DFT results

Ru8Si3Ge9 (No. 1) was studied in PET-MAD-S 1.6 (machine-learned potential), where its mean atomic volume equals 15 Å³ per atom.

Within DFT (r2SCAN), NiIr2Sc3 (No. 123) is found to have an a of 3.178 Å, a c lattice constant of 9.723 Å, a calculated density of 9.776 g/cm³, an average nearest-neighbor distance ⟨dNN⟩ of 2.763 Å and a smallest interatomic separation of 2.748 Å.

Within optB88-vdW, a neutral vacant tin site (Vac_Sn) (site 1 of 3) in Sn4Cu3AuSr2 (No. 115) (30 atoms per supercell) is found to have an average DOS within approximately ±0.4 eV of the Fermi level of 0.425 states/eV per atom.

SnPb3Se4 (010) (No. 12) (thickness t = 6.4 Å) was studied in DFT-PBEsol, where its surface energy σ equals 0.6 J/m².

Within DFT-PBEsol, CrW (110) (No. 221) (thickness t = 8.5 Å) is found to have an electron work function of 4.9 eV.

AlNiRuNb (100) (No. 119) (thickness t = 4.0 Å) was studied in hybrid DFT (HSE06), where its electron work function equals 3.9 eV.

In4Zr5Hf (110) (No. 123) (thickness t = 6.6 Å) was studied in hybrid DFT (HSE06) (remark: doubtful: it includes the strain energy of another functional's geometry), where its surface energy σ equals 1.5 J/m².

BeO (0001) (No. 176) (thickness t = 8.3 Å) was studied in SCAN, where its ionization energy equals 7.8 eV.

oP10-CrB4 (001) (thickness t = 7.1 Å) was studied in DFT (r2SCAN), where its average nearest-neighbor distance ⟨dNN⟩ equals 1.760 Å, its geometric slab thickness excluding atomic radii equals 5.477 Å and its smallest interatomic separation equals 1.652 Å.

A slab cut parallel to the (100) plane of Zn9Hf2Sc (slab thickness of about 8 Å, indexed in the ordered cell, Zn atoms nearest the surface replaced with Hg) was studied in hybrid DFT (HSE06), where its average DOS within approximately ±0.2 eV of the Fermi level equals 0.556 states/eV per atom.

Zn4CdO5 (100) (No. 82) (thickness t = 3.7 Å) was studied in DFT (r2SCAN), where its ionization energy equals 6.5 eV.

Ni16Fe6CoMn (No. 65) was studied in hybrid DFT (HSE06), where its formation energy from the elements equals -0.2 eV/atom.